{"formula": "Cs2PoBr6", "sg": "Fm-3m, #225", "xc": "r2SCAN+rVV10 shifted to the HSE06 gap", "refractive index at long wavelengths": 2.11, "electronic permittivity": 4.45, "refractive index at 589 nm": 2.24, "Abbe number": 10, "onset of direct absorption at 1 per μm [eV]": 3.44, "calculated onset above band gap [eV]": 0.28}
{"formula": "Bi5Al3Cl12", "sg": "R-3c, #167", "xc": "r2SCAN+rVV10 shifted to the HSE06 gap", "refractive index at long wavelengths": 2.28, "electronic permittivity": 5.20, "refractive index at 589 nm": 2.57, "birefringence at long wavelengths": 0.234, "birefringence at 589 nm": 0.371, "onset of direct absorption at 1 per μm [eV]": 2.47}
{"formula": "KNa3Ag2P2", "sg": "Pm, #6", "xc": "r2SCAN shifted to the HSE06 gap", "refractive index at long wavelengths": 2.82, "electronic permittivity": 7.93, "refractive index at 589 nm": 3.53, "birefringence at long wavelengths": 0.652, "birefringence at 589 nm": 1.580, "onset of direct absorption at 1 per μm [eV]": 1.79}
{"formula": "Na2MoO2F4", "sg": "P21/c, #14", "xc": "r2SCAN shifted to the HSE06 gap", "refractive index at long wavelengths": 1.62, "electronic permittivity": 2.63, "refractive index at 589 nm": 1.65, "birefringence at long wavelengths": 0.183, "birefringence at 589 nm": 0.200, "Abbe number": 35}
{"formula": "Co2SbBr8", "sg": "C2/m, #12", "xc": "r2SCAN+U+rVV10 shifted to the HSE06 gap", "refractive index at long wavelengths": 2.92, "electronic permittivity": 8.52, "refractive index at 589 nm": 2.00, "birefringence at long wavelengths": 0.949, "birefringence at 589 nm": 0.648, "onset of direct absorption at 1 per μm [eV]": 0.64}
{"formula": "CaAgZnF6", "sg": "P42nm", "xc": "r2SCAN shifted to the HSE06 gap", "refractive index at long wavelengths": 1.64, "electronic permittivity": 2.68, "refractive index at 589 nm": 1.73, "birefringence at long wavelengths": 0.066, "birefringence at 589 nm": 0.117, "onset of direct absorption at 1 per μm [eV]": 2.49}
{"formula": "C12H12HgI2N2", "sg": "P-1, #2", "xc": "r2SCAN+rVV10 shifted to the HSE06 gap", "refractive index at long wavelengths": 1.94, "electronic permittivity": 3.75, "refractive index at 589 nm": 2.02, "birefringence at long wavelengths": 0.280, "birefringence at 589 nm": 0.327, "Abbe number": 15}
{"formula": "ThCl4", "sg": "I41/amd, #141", "xc": "r2SCAN+rVV10 shifted to the HSE06 gap", "refractive index at long wavelengths": 1.90, "electronic permittivity": 3.62, "refractive index at 589 nm": 1.94, "birefringence at long wavelengths": 0.031, "birefringence at 589 nm": 0.033, "Abbe number": 35}
{"formula": "BaLaGaO4", "sg": "P212121, #19", "xc": "r2SCAN shifted to the HSE06 gap", "refractive index at long wavelengths": 1.95, "electronic permittivity": 3.81, "refractive index at 589 nm": 1.99, "birefringence at long wavelengths": 0.026, "birefringence at 589 nm": 0.029, "Abbe number": 41}
{"formula": "RbGdMnSe3", "sg": "Cmcm", "xc": "r2SCAN+rVV10 shifted to the HSE06 gap", "refractive index at long wavelengths": 2.27, "electronic permittivity": 5.17, "refractive index at 589 nm": 2.42, "birefringence at long wavelengths": 0.183, "birefringence at 589 nm": 0.257, "Abbe number": 11}
{"formula": "NaBaAs", "sg": "P-62m, #189", "xc": "r2SCAN+rVV10 shifted to the HSE06 gap", "refractive index at long wavelengths": 2.80, "electronic permittivity": 7.84, "refractive index at 589 nm": 3.44, "birefringence at long wavelengths": 0.003, "birefringence at 589 nm": 0.295, "onset of direct absorption at 1 per μm [eV]": 1.62}
{"formula": "Y2Ag3BiS6", "sg": "C2/m", "xc": "r2SCAN shifted to the HSE06 gap", "refractive index at long wavelengths": 2.92, "electronic permittivity": 8.54, "refractive index at 589 nm": 3.28, "birefringence at long wavelengths": 0.157, "birefringence at 589 nm": 0.241, "onset of direct absorption at 1 per μm [eV]": 2.63}
{"formula": "AuIrS2", "sg": "C2/c, #15", "xc": "r2SCAN shifted to the HSE06 gap", "refractive index at long wavelengths": 3.43, "electronic permittivity": 11.8, "refractive index at 589 nm": 4.31, "birefringence at long wavelengths": 0.218, "birefringence at 589 nm": 0.751, "onset of direct absorption at 1 per μm [eV]": 1.60}
{"formula": "monoclinic tridymite (SiO2)", "sg": "Cc", "xc": "r2SCAN shifted to the HSE06 gap", "refractive index at long wavelengths": 1.46, "electronic permittivity": 2.12, "refractive index at 589 nm": 1.46, "birefringence at long wavelengths": 0.003, "birefringence at 589 nm": 0.003, "Abbe number": 90, "experimental value": "SiO2 (amorphous): electronic permittivity 2.1; SiO2 (amorphous, fused silica): refractive index 1.55 (at 200 nm); SiO2 (quartz (amethyst), P3121): size of the birefringence 0.009 (single crystal)"}
{"formula": "Sm3NiGaS7", "sg": "P63, #173", "xc": "r2SCAN shifted to the HSE06 gap", "refractive index at long wavelengths": 2.49, "electronic permittivity": 6.21, "refractive index at 589 nm": 2.62, "birefringence at long wavelengths": 0.035, "birefringence at 589 nm": 0.061, "Abbe number": 14}
{"formula": "C8H12FNO4S", "sg": "P-1, #2", "xc": "r2SCAN+rVV10 shifted to the HSE06 gap", "refractive index at long wavelengths": 1.65, "electronic permittivity": 2.71, "refractive index at 589 nm": 1.67, "birefringence at long wavelengths": 0.211, "birefringence at 589 nm": 0.233, "Abbe number": 40}
{"formula": "Mn4P6ON12", "sg": "I-43m, #217", "xc": "r2SCAN shifted to the HSE06 gap", "refractive index at long wavelengths": 1.99, "electronic permittivity": 3.98, "refractive index at 589 nm": 2.03, "Abbe number": 38, "onset of direct absorption at 1 per μm [eV]": 4.65, "calculated onset above band gap [eV]": 0.35}
{"formula": "CsBS2", "sg": "R-3c, #167", "xc": "r2SCAN+rVV10 shifted to the HSE06 gap", "refractive index at long wavelengths": 1.89, "electronic permittivity": 3.59, "refractive index at 589 nm": 1.96, "birefringence at long wavelengths": 0.296, "birefringence at 589 nm": 0.347, "Abbe number": 19}
{"formula": "NaBiSeS", "sg": "R3m, #160", "xc": "r2SCAN shifted to the HSE06 gap+SOC", "refractive index at long wavelengths": 3.21, "electronic permittivity": 10.3, "refractive index at 589 nm": 3.99, "birefringence at long wavelengths": 0.329, "birefringence at 589 nm": 0.824, "onset of direct absorption at 1 per μm [eV]": 1.49}
{"formula": "NiS2", "sg": "R-3m, #166", "xc": "r2SCAN+rVV10 shifted to the HSE06 gap", "refractive index at long wavelengths": 4.20, "electronic permittivity": 17.7, "refractive index at 589 nm": 4.19, "birefringence at long wavelengths": 1.305, "birefringence at 589 nm": 0.869, "onset of direct absorption at 1 per μm [eV]": 1.05}
{"formula": "orthorhombic La2CoO4", "sg": "Cmce", "xc": "r2SCAN+U shifted to the HSE06 gap", "refractive index at long wavelengths": 2.15, "electronic permittivity": 4.61, "refractive index at 589 nm": 2.20, "birefringence at long wavelengths": 0.063, "birefringence at 589 nm": 0.061, "Abbe number": 28}
{"formula": "C18H54B2P2Si4", "sg": "P-1, #2", "xc": "r2SCAN+rVV10 shifted to the HSE06 gap", "refractive index at long wavelengths": 1.64, "electronic permittivity": 2.68, "refractive index at 589 nm": 1.66, "birefringence at long wavelengths": 0.016, "birefringence at 589 nm": 0.018, "Abbe number": 51}
{"formula": "C11H9N5S", "sg": "P-1, #2", "xc": "r2SCAN+rVV10 shifted to the HSE06 gap", "refractive index at long wavelengths": 1.91, "electronic permittivity": 3.64, "refractive index at 589 nm": 2.05, "birefringence at long wavelengths": 0.668, "birefringence at 589 nm": 0.884, "onset of direct absorption at 1 per μm [eV]": 2.54}
{"formula": "Hf7SiO16", "sg": "P1", "xc": "r2SCAN shifted to the HSE06 gap", "refractive index at long wavelengths": 2.04, "electronic permittivity": 4.15, "refractive index at 589 nm": 2.07, "birefringence at long wavelengths": 0.062, "birefringence at 589 nm": 0.066, "Abbe number": 51}